- monoclinic hafnium(IV) oxide (space group P21/c), C(i) center, total spin moment of 1 μB in the +3 charge state and 0 μB in the +2 charge state, with a metastable structure in the +2 charge state: r2SCAN meta-GGA (remark: one charge is never the lowest (negative U); the host also self-traps holes; such barriers missed their lab check, and real ones can be far lower) height of the crossing point above the initial-state minimum in the configuration coordinate diagram, hole capture at q = +2 0.00 eV, nonradiative hole capture barrier in the Marcus approximation, charge state +2 before capture 0.00 eV
- beta-trisilicon tetranitride (space group P63/m), Os(Si) center, total magnetization (μB): 0 for q = -2, 1 for q = -3: HSE06 hybrid DFT (remark: one charge is never the lowest (negative U); the spin is unsure; such barriers missed their lab check, and real ones can be far lower) E_b,n (classical, CC diagram, q = -2 before capture) 0.27 eV, non-radiative electron-capture barrier by Marcus theory, starting from charge state -2 0.08 eV, nonradiative hole capture barrier in the Marcus approximation, charge state -3 before capture 2.14 eV